- monoclinic Co2Na2TeO6: r2SCAN+U V/N 12 Å3/atom
- TiCrSe4 (P2/m): r2SCAN+rVV10 (remark: metallic, and in good metals electrons carry most of the heat) ratio of bulk to shear moduli (K/G) 1.89, P-wave velocity VP 3.62 km s⁻¹, shear-wave speed cs 2.02 km s⁻¹, average speed of sound 2.25 km s⁻¹, characteristic Debye temperature Θ 242 K, κ_min 0.56 W/(m K)
- Pa2CrNa2Se6 (P-1): r2SCAN+rVV10 magnetic moment 0.0 μB per atom
- C14H16N8O4Pt (P-1): r2SCAN+rVV10 second-order elastic constant C45 0.4 GPa, second-order elastic constant C46 0.5 GPa, second-order elastic constant C56 0.0 GPa
- K7OI4 (C2/m): r2SCAN+rVV10 Fermi-level density of states g(EF) in the presence of SOC 0.14 per eV per atom
- SnLa3O6 (Cmc2_1): r²SCAN La 5d orbital occupancy per atom 1.1, barycentre of the filled part of the La 5d band referenced to the Fermi energy -4.66 eV, La 4f orbital occupancy per atom 0.2, barycentre of the filled part of the La 4f band referenced to the Fermi energy -3.81 eV, Sn 5s orbital occupancy per atom 1.1, barycentre of the filled part of the Sn 5s band referenced to the Fermi energy -6.63 eV
- Ba5Y8Co4O21 (I4/m): r2SCAN+U magnetic polarization J 0.26 T
- MgRb2GeCl6 (Fm-3m): r2SCAN+rVV10 splitting of the top two valence bands 0.97 eV
- Ti3VIn2N2 (P3m1): r²SCAN average volume of titanium atoms by Bader partitioning 10.3 Å3, average volume of vanadium atoms by Bader partitioning 10.7 Å3, average volume of indium atoms by Bader partitioning 23.9 Å3, average volume of nitrogen atoms by Bader partitioning 11.5 Å3
- CsSe2IO8 (C2/m): r²SCAN n-type DOS effective mass 3.2 m₀, conduction-band effective DOS at room temperature 1.5e+20 cm⁻³, energy distance from the lowest conduction band to the next 1.27 eV, valence-band hole effective mass 6.8 m₀, DOS effective mass m*_DOS (holes) 12 m₀, Nv at room temperature 1.1e+21 cm⁻³
- Al4Cu2HfSc (Amm2): r²SCAN formation enthalpy -0.4 eV atom⁻¹
- Ca3Au4Al2 (C2/m): r²SCAN second-order elastic constant C46 -6.7 GPa